Computed values

According to r2SCAN, Ni2Pd5 (space group I4/mmm, No. 139) has a rigidity modulus of 64 GPa and a Young modulus of 172 GPa.

At the r2SCAN level, infinite-layer LaNiO2 shows a rigidity modulus of 73 GPa and a Young modulus of 190 GPa.

According to r2SCAN+rVV10, Zr2Cl3 (space group P-3m1, No. 164) has a rigidity modulus of 23 GPa and a Young modulus of 59 GPa.

At the r2SCAN level, Sc17Ti18N36 (space group C2/m) shows a rigidity modulus of 186 GPa and a Young modulus of 446 GPa.

According to r2SCAN, Bi2MgO6 (space group P321) has a rigidity modulus of 55 GPa and a Young modulus of 144 GPa.

According to r2SCAN, KAl11O17 (space group P63/mmc) has a rigidity modulus of 86 GPa and a Young modulus of 221 GPa.

According to r2SCAN, Mg4PdAu3 (space group Im-3m, No. 229) has a rigidity modulus of 37 GPa and a Young modulus of 97 GPa.

According to r2SCAN, MoSBr (space group F-43m, No. 216) has a rigidity modulus of 37 GPa and a Young modulus of 91 GPa.

At the r2SCAN level, V2CrMnSi (space group Cm, No. 8) shows a rigidity modulus of 110 GPa and a Young modulus of 256 GPa.

At the r2SCAN+rVV10 level, Cs2CdGeSe4 (space group C2/c, No. 15) shows a rigidity modulus of 9 GPa and a Young modulus of 23 GPa.

At the r2SCAN level, ZnSeS (space group P2_13, No. 198) shows a rigidity modulus of 35 GPa and a Young modulus of 90 GPa.

At the r2SCAN level, FeRuP8 (space group C2) shows a rigidity modulus of 123 GPa and a Young modulus of 289 GPa.

According to LDA, PdBe2 (space group Fd-3m, No. 227) has a rigidity modulus of 67 GPa and a Young modulus of 179 GPa.

At the r2SCAN+U level, CaVO3 (space group Pnma, No. 62) shows a rigidity modulus of 43 GPa and a Young modulus of 111 GPa.

According to r2SCAN, BaHf(BO3)2 (space group R-3, No. 148) has a rigidity modulus of 43 GPa and a Young modulus of 113 GPa.

At the r2SCAN level, Mg4GaB4N (space group P-3m1) shows a rigidity modulus of 63 GPa and a Young modulus of 156 GPa.

According to r2SCAN+rVV10, TiNb2 (space group P2_1/m, No. 11) has a rigidity modulus of 36 GPa and a Young modulus of 101 GPa.

At the r2SCAN+U level, WMo2O6 (space group Pbcn, No. 60) shows a rigidity modulus of 80 GPa and a Young modulus of 213 GPa.

At the r2SCAN level, Zr3Ti2Rh3 (space group P6_3/mcm, No. 193) shows a rigidity modulus of 30 GPa and a Young modulus of 84 GPa.

At the r2SCAN+rVV10 level, TiGeO3 (space group R3m) shows a rigidity modulus of 38 GPa and a Young modulus of 105 GPa.

According to r2SCAN, Ni8Pd (space group I4/mmm, No. 139) has a rigidity modulus of 99 GPa and a Young modulus of 257 GPa.

According to r2SCAN+U, La3YCr4O16 (space group P1, No. 1) has a rigidity modulus of 36 GPa and a Young modulus of 99 GPa.

At the r2SCAN level, MgZnS2 (space group I-42d, No. 122) shows a rigidity modulus of 27 GPa and a Young modulus of 71 GPa.

According to r2SCAN, K6CdTl6Pb6 (space group R-3, No. 148) has a rigidity modulus of 8 GPa and a Young modulus of 20 GPa.

At the PBEsol level, SrRh2B2 (space group I4/mmm) shows a rigidity modulus of 67 GPa and a Young modulus of 164 GPa.

According to r2SCAN, Co2GaGe2 (space group P-3m1, No. 164) has a rigidity modulus of 65 GPa and a Young modulus of 171 GPa.

According to r2SCAN+rVV10, BiAs (space group Fm-3m, No. 225) has a rigidity modulus of 49 GPa and a Young modulus of 119 GPa.

According to r2SCAN, NaLi2Ca3Mg3SbAs2Te3 (space group P4/nmm, No. 129) has a rigidity modulus of 27 GPa and a Young modulus of 65 GPa.

According to r2SCAN, Cs3Ge (space group C2) has a rigidity modulus of 1 GPa and a Young modulus of 3 GPa.

According to r2SCAN, SrPtSb (space group P-6m2, No. 187) has a rigidity modulus of 28 GPa and a Young modulus of 73 GPa.

At the r2SCAN level, SrTa4O8 (space group Cm, No. 8) shows a rigidity modulus of 113 GPa and a Young modulus of 282 GPa.

According to r2SCAN, TaNi2Te2 (space group Pnma, No. 62) has a rigidity modulus of 19 GPa and a Young modulus of 48 GPa.